crystal	space group	case	functional	remark	result
cuprous oxide (Cu₂O)	Pn-3m	Mg incorporated on the Cu sublattice, most stable geometry for each charge state	hybrid DFT (HSE06)	the supercell may bias an open shell's anisotropy; not checked against measurements	ΔE^f (q = 0, hydrostatic, ΔV/V0 = -1.5%) -94 meV; ΔE^f (q = 0, hydrostatic, ΔV/V0 = +1.5%) 74 meV; formation energy relative to the unstrained crystal at -2% biaxial strain in the (001) plane, most stable orientation, defect charge 0 -122 meV; formation energy relative to the unstrained crystal at +2% biaxial strain in the (001) plane, most stable orientation, defect charge 0 -14 meV; formation energy at -1% strain under [110] uniaxial stress relative to the unstrained crystal, charge state 0, energetically most favourable orientation -24 meV; formation energy at +1% strain under [110] uniaxial stress relative to the unstrained crystal, charge state 0, energetically most favourable orientation -7 meV
baddeleyite-type hafnium oxide	-	Al–Li complex (Al_Hf–Liᵢ), most stable geometry for each charge state	hybrid DFT (HSE06)	not checked against measurements	ΔE^f (q = 0, hydrostatic, ΔV/V0 = -1.5%) -56 meV; ΔE^f (q = 0, hydrostatic, ΔV/V0 = +1.5%) 60 meV; ΔE_form (-2% biaxial strain, (001) plane, q = 0) -312 meV; ΔE_form (+2% biaxial strain, (001) plane, q = 0) 239 meV; ΔE^f (q = 0, σ ∥ [100], ε = -1%) -25 meV; ΔE^f (q = 0, σ ∥ [100], ε = +1%) 28 meV
aluminum nitride (AlN)	-	Sb incorporated on the N sublattice, most stable geometry for each charge state	hybrid DFT (HSE06)	not checked against measurements	formation energy change ΔE_form at the VBM for defect charge +2 and a -1.5% hydrostatic change in cell volume 424 meV; formation energy change ΔE_form at the VBM for defect charge +2 and a +1.5% hydrostatic change in cell volume -413 meV; change in defect formation energy at +2% biaxial strain in the (001) plane for charge state +2, with the Fermi level at the VBM -577 meV; formation energy at -1% strain under [100] uniaxial stress relative to the unstrained crystal, charge state +2, energetically most favourable orientation, Fermi level at the valence band maximum 45 meV; formation energy at +1% strain under [100] uniaxial stress relative to the unstrained crystal, charge state +2, energetically most favourable orientation, Fermi level at the valence band maximum -141 meV
β-silicon nitride	-	Cr incorporated on the Si sublattice, most stable geometry for each charge state	hybrid DFT (HSE06)	the supercell may bias an open shell's anisotropy; not checked against measurements	formation energy change ΔE_form at the VBM for defect charge -1 and a -1.5% hydrostatic change in cell volume 183 meV; formation energy change ΔE_form at the VBM for defect charge -1 and a +1.5% hydrostatic change in cell volume -182 meV; change in defect formation energy at -2% biaxial strain in the (001) plane for charge state -1, with the Fermi level at the VBM 167 meV; change in defect formation energy at +2% biaxial strain in the (001) plane for charge state -1, with the Fermi level at the VBM -241 meV; formation energy at -1% strain under [100] uniaxial stress relative to the unstrained crystal, charge state -1, energetically most favourable orientation, Fermi level at the valence band maximum 5 meV; formation energy at +1% strain under [100] uniaxial stress relative to the unstrained crystal, charge state -1, energetically most favourable orientation, Fermi level at the valence band maximum -58 meV